- magnesium- and zirconium-codoped wurtzite Al0.75Sc0.25N, with 4.17% and 4.17% of cation sites occupied, respectively, zero external stress, random alloy modelled by one Al32Sc12Zr2Mg2N48 SQS: r²SCAN+rVV10 crystallographic density 3.471 g/cm3, effective IR-active phonon frequency for E ⊥ c 611 cm⁻¹, effective polar phonon frequency for E ∥ c 495 cm⁻¹